With PBEsol+U, we obtain for LuGaAl2O6 (space group Cm) a me* of 0.35 m0.

Calculations on Ga5AlN6 (space group R3) with r2SCAN+rVV10 yield a me* of 0.21 m0.